Simulation summary

C6H14N2Te10 [P-1] (-1.6% uniaxial strain parallel to [100]) was studied in AK13, where its calculated bandgap energy equals 0.96 eV. La3Ni2 [I4/mmm] was studied in HSE06, where its average volume per atom equals 26.0 A^3/atom. A15 AuNb3 (-3.6% biaxial strain parallel to (001)) was studied in WC, where its density of states N(E) averaged over approximately E_F ± 0.2 eV equals 1.333 states/eV per atom. Cu4GeSi3Zr4 [Pm] was studied in r²SCAN, where its density equals 6.884 g cm⁻³, its avg. NN distance r_NN equals 2.509 Å, its cell length a equals 6.525 Å, its b-axis length equals 3.937 Å, its length of lattice vector c equals 7.287 Å and its lattice angle β of the conventional cell equals 90.06 degrees. CoPtRhTa [Pmmm] (-0.5% uniaxial strain parallel to [001]) was studied in r2SCAN-L, where its density of states N(E) averaged over approximately E_F ± 0.2 eV equals 0.330 states/eV per atom, its average Fermi velocity equals 3.968 10⁵ m/s, its spin polarisation near the Fermi level equals -64.45 % and its maximum site-projected spin moment equals 0.901 Bohr magnetons. Within r²SCAN, IrKSe2 [P-3m1] is found to have an average volume per atom of 23.2 A^3/atom. Within TM, Co2GeSiSr [I4mm] is found to have a density of states N(E) averaged over approximately E_F ± 0.2 eV of 0.406 states/eV per atom. AgCu4Mg3Zn [Fmm2] was studied in PET-MAD-S 1.6 (machine-learned potential), where its Voigt–Reuss–Hill shear modulus equals 28.85 GPa, its VRH-averaged elastic modulus E equals 77.26 GPa, its Poisson's ratio ν_H in the Hill approximation equals 0.339, its polycrystalline longitudinal sound velocity equals 4.353 km s⁻¹, its isotropic aggregate V_S equals 2.148 km s⁻¹ and its Debye characteristic temperature from elastic data equals 292.6 K. In6SiSr2 [P-3m1] was studied in r²SCAN, where its cell length a equals 6.675 Å, its length of lattice vector c equals 6.333 Å, its density equals 6.064 g cm⁻³ and its avg. NN distance r_NN equals 3.004 Å. Within r2SCAN+D3(BJ), Bi4Sb2Se3 [P-3m1] is found to have a reciprocal of the direction-averaged inverse hole effective mass of 0.163 m₀. MgS3Se2Zn4 [Imm2] was studied in HSE06, where its density equals 4.121 g cm⁻³, its avg. NN distance r_NN equals 2.394 Å, its cell length a equals 3.939 Å, its b-axis length equals 3.950 Å, its length of lattice vector c equals 27.97 Å and its avg. NN distance at the Mg site (4 neighbors) equals 2.491 Å. Within Stillinger-Weber (force field), Cd5HgS3Te3 [Cm] (-0.8% biaxial strain in the (001) plane) is found to have an average volume per atom of 28.8 A^3/atom.